Computed values

PET-MAD-S 1.6 (machine-learned potential) run on CdMgSi2As4 (I-4, tetragonal) finished: bulk modulus = 62 GPa
PET-MAD-S 1.6 (machine-learned potential) run on Na2K2CsH5 (C2/m, monoclinic) finished: bulk modulus = 12 GPa
SevenNet-0 (machine-learned potential) run on AlZnAu2Mg (P3m1, trigonal) finished: bulk modulus = 84 GPa
SevenNet-0 (machine-learned potential) run on AuPtPdTi (I-4m2, tetragonal) finished: bulk modulus = 191 GPa
hybrid DFT (HSE06) run on Ag2AsGaO4 (P-3m1) finished: bulk modulus = 134 GPa
rVV10 run on TiGeSn2S4Se4 (P1, triclinic) (remark: doubtful: it relaxed to a cell whose proportions differ from the given one's by over 8%) finished: bulk modulus = 32 GPa
DFT (PBEsol) run on Sn3Pb3Se2Te4 (C2/m, monoclinic) finished: bulk modulus = 47 GPa
PET-OMat-S (machine-learned potential) run on Al2NiZn2Zr3Mg (Amm2, orthorhombic) finished: bulk modulus = 101 GPa
DFT (r2SCAN) run on BiSb7 (R3m, rhombohedral) finished: bulk modulus = 33 GPa
DFT (r2SCAN) run on W8Pd (I4/mmm) finished: bulk modulus = 296 GPa
MACE-MPA-0 (machine-learned potential) run on NbMo4Pt2Rh (P-4m2) finished: bulk modulus = 231 GPa
PET-OMat-S (machine-learned potential) run on Al3Fe3PtRu2Ti3 (Imm2, orthorhombic) finished: bulk modulus = 190 GPa
PET-OMAD-S (machine-learned potential) run on Ca2STe (R-3m, rhombohedral) finished: bulk modulus = 49 GPa
DFT (PBEsol) run on Ta3ZrGe2 (Fmm2, orthorhombic) finished: bulk modulus = 191 GPa
hybrid DFT (HSE06) run on ZnPtAuSc (F-43m, cubic) finished: bulk modulus = 134 GPa
GFN1-xTB (tight binding) run on B3GaN4 (P3m1) finished: bulk modulus = 271 GPa